Computed values

Task: estimate the r2SCAN meta-GGA result for hexagonal AuRh [#187].
Answer: mean atomic volume 16 Å³ per atom

Q: What does DFT-LDA give for rhombohedral SrBi2S4 [#166]?
A: The formation enthalpy is -1.0 eV per atom.

Q: What does TASK give for tetragonal InGa2Al2As5 [#119]?
A: The hole effective mass mh* harmonically averaged over directions is 0.230 m0.

Task: estimate the PET-MAD-S 1.6 (machine-learned potential) result for hexagonal V4ZnCuC2 [#187] (remark: without LO-TO splitting).
Answer: ω_max(Γ) 727 1/cm

Q: What does DFT-LDA give for rhombohedral HgInPTe [#160]?
A: The N(E) within ~0.2 eV of EF is 0.041 states/eV per atom.

Q: What does DFT (PBEsol) give for tetragonal CoNiCu2 [#119]?
A: The net magnetization is 0.5 μB per atom.

Task: estimate the r2SCAN meta-GGA result for cubic MnZn4 [#229] (remark: not the ground state).
Answer: mass density 5.576 g/cm³, average distance from each atom to its closest neighbor 2.483 angstrom, unit-cell parameter a 5.734 angstrom and mean Zn-site bond distance (CN = 2) 2.483 angstrom

Q: What does DFT (PBEsol) give for monoclinic LaY3Pd4O10 [#6] (-1.2% biaxial strain in the (001) plane) (remark: without LO-TO splitting)?
A: The ω_max(Γ) is 618 1/cm.

Task: estimate the DFT-LDA result for tetragonal YRu2P2 [#139].
Answer: computed bandgap energy 0.0 eV

Task: estimate the r2SCAN meta-GGA result for orthorhombic TiW2C2 [#71].
Answer: lowest zone-centre optic mode frequency (negative when imaginary) 154.6 1/cm

Task: estimate the HSE06 hybrid DFT result for rhombohedral Ca2HgZnS4 [#160].
Answer: computed min. direct gap 1.993 eV

Q: What does r2SCAN meta-GGA give for cubic PtAlSi [#216]?
A: The mass density is 8.523 g/cm³, the average distance from each atom to its closest neighbor is 2.511 angstrom, the unit-cell parameter a is 5.798 angstrom and the mean Al-site bond distance (CN = 4) is 2.511 angstrom.

Q: What does SG4 give for monoclinic ScY2AlO6 [#12]?
A: The lowest zone-centre optic mode frequency (negative when imaginary) is 39.66 1/cm.

Q: What does HSE06 hybrid DFT give for rhombohedral PdNiF6 [#148] (+0.75% shear strain between [0001] and [11-20])?
A: The largest atomic spin magnetic moment is 1.794 Bohr magnetons, the energy difference ΔE with respect to the unstrained lattice is 0.109 meV atom⁻¹ and the shear stress is 0.386 GPa.

Q: What does r2SCAN meta-GGA give for orthorhombic Ta2Al3Sn [#69]?
A: The lowest zone-centre optic mode frequency (negative when imaginary) is 49.57 1/cm.

Task: estimate the MACE-MPA-0 (machine-learned potential) result for hexagonal ScAuGe [#186] (-0.5% uniaxial strain along [11-20]).
Answer: energy difference ΔE with respect to the unstrained lattice 0.141 meV atom⁻¹ and uniaxial stress (+ tensile, − compressive) -0.476 GPa